Calculated properties

Formula, Symmetry, Case, Method, Remark, Result
rhombohedral RhCo2NiAl4, R-3m, -, DFT-HSE06, -, formation energy per atom -0.83 eV/atom
monoclinic BiAsTe3, P2_1/m, -, DFT-PBEsol, -, polycrystalline shear wave velocity 1.388 km/s; elastic Debye temperature θD 145.5 K
monoclinic Zn2Si3O8, C2/m, -, GW (G0W0@r2SCAN), -, calculated width of the largest electronic gap close to EF 6.078 eV; calculated gap between the highest occupied and lowest unoccupied levels 6.078 eV
tetragonal Sr2FeMoO6, I4/m, "(100) surface, 5.5 Å slab", PBEsol+SOC, -, EA 2.98 eV
SrMgZn, P-6m2, "Al substituting for Zn, 1 in 12", r2SCAN+D3(BJ), -, substitution energy E_sub 0.05 eV
tetragonal YScRhPt, P4mm, "neutral Rh vacancy (VRh), 32 atoms per supercell", BEEF-vdW, -, mean density of states in a window of roughly ±0.4 eV centred on EF 0.570 states/eV per atom
monoclinic Al5NAs4, Cm, -, DFT-r2SCAN, doubtful, electron effective mass 0.18 m_e
SrLa2Cu6, -, "(10-10) slab, t_film ≈ 13 Å, surface ∥ parent {11-20}_hex, Li replacing the outermost Cu", DFT-r2SCAN, -, net magnetic moment μ 0.12 μB per atom
trigonal VNbCSn, P-3m1, "neutral C vacancy (Vac_C) (next to 6 V), 32 atoms per supercell", r2SCAN+SOC, -, mean density of states in a window of roughly ±0.4 eV centred on EF 0.539 states/eV per atom
trigonal ordered In0.25Al0.75P0.5As0.5, P3m1, "Te substituting for P (TeP) (next to 1 Al and 3 In), substituted fraction x = 1/18", MACE-MPA-0 (machine-learned potential), -, substitution energy E_sub 0.44 eV
tetragonal Rb2ZrClBr5, I4mm, -, r2SCAN+D3(BJ), -, calculated width of the largest electronic gap close to EF 3.052 eV; calculated gap between the highest occupied and lowest unoccupied levels 3.052 eV
tetragonal ScRu2Ge2, I4/mmm, "neutral Ru vacancy (VRu), 25 atoms per supercell", r2SCAN+SOC, -, mean density of states in a window of roughly ±0.4 eV centred on EF 0.568 states/eV per atom
Ni3Sn-type Ni3In, -, "Ta substituting for In (TaIn), substituted fraction x = 1/6", DFT-r2SCAN, -, substitution energy E_sub -1.09 eV
MnGaGe, P4/nmm, "Cu substituting for Ge, 1 in 8", DFT-r2SCAN, doubtful, substitution energy E_sub 0.30 eV
cubic K4MnCl6, Im-3m, -, mTASK, -, maximum local spin moment 4.677 Bohr magnetons
hexagonal ScMoC2, P6_3/mmc, -, r2SCAN+rVV10, -, mean density of states in a window of roughly ±0.2 eV centred on EF 0.626 states/eV per atom
tetragonal Zn2TiO4, -, "Si substituting for Zn (SiZn) (6-fold site), substituted fraction x = 1/8", AK13, -, net spin magnetic moment per cell 2 Bohr magnetons; maximum local spin moment 0.904 Bohr magnetons
ZnIn2S2Se2, P1, "Cu substituting for Zn, 1 in 5", DFT-r2SCAN, -, substitution energy E_sub 1.86 eV
tetragonal Hf2Pt2AlSb, I-42d, -, N12, -, directionally averaged hole effective mass (harmonic mean) 0.782 m_e
CrPO5, -, free-standing 2D crystal, r2SCAN+rVV10, -, EA 5.65 eV
orthorhombic Sc3CoAl5, Amm2, -, AM05, -, mean density of states in a window of roughly ±0.4 eV centred on EF 0.554 states/eV per atom
rhombohedral AgCu3Al3, R3m, "(11-20) surface, 6.9 Å slab", r2SCAN+SOC, -, work function 4.21 eV
hexagonal PdNi5, P-62m, "(10-10) surface, 3.8 Å slab", DFT-r2SCAN, -, mean density of states in a window of roughly ±0.2 eV centred on EF 1.022 states/eV per atom; spin polarisation near the Fermi level -67.63 %; maximum local spin moment 0.909 Bohr magnetons
orthorhombic BaHfS3, Cmcm, -, MVS, -, calculated direct band gap 0.934 eV
tetragonal BPSe4, I-4, "(100) surface, 11.2 Å slab", DFT-HSE06, -, calculated direct band gap 2.121 eV
UNI, -, free-standing 2D crystal, GAM, doubtful, mean density of states in a window of roughly ±0.4 eV centred on EF 1.398 states/eV per atom; spin polarisation near the Fermi level 99.98 %
cubic CaPd3V4O12, Im-3, "Ta substituting for vanadium (Ta_V), substituted fraction x = 1/8", HSEsol, -, net spin magnetic moment per cell 8 Bohr magnetons; maximum local spin moment 1.461 Bohr magnetons
rhombohedral Zr3NbC2N2, R-3m, -, MACE-MPA-0 (machine-learned potential), without LO-TO splitting, highest optical phonon frequency at Γ 574 1/cm
tetragonal Ta2Ru3In, P4/mmm, "neutral In-on-Ru antisite defect (InRu) (next to 6 Ru and 8 Ta), 24 atoms per supercell", DFT-HSE06, -, mean density of states in a window of roughly ±0.4 eV centred on EF 0.561 states/eV per atom
monoclinic ordered Sc2As0.5Sb0.5Bi, P2/m, -, DFT-r2SCAN, -, unit-cell edge length a 7.152 Å; unit-cell edge length b 4.112 Å; c 7.192 Å
triclinic Ca4Cu, P-1, "neutral Ca vacancy (VCa) (7-fold site), 30-site supercell, μ_Cu at the Cu-rich limit", DFT-PBEsol, doubtful: a label or description may not fit the structure that was computed, defect formation enthalpy ΔHf 1.19 eV
CaAg2Ge2, I4/mmm, "neutral Ge-on-Ag antisite, 25-atom cell, from the pure elements", SevenNet-l3i5 (machine-learned potential), -, defect formation enthalpy ΔHf 0.45 eV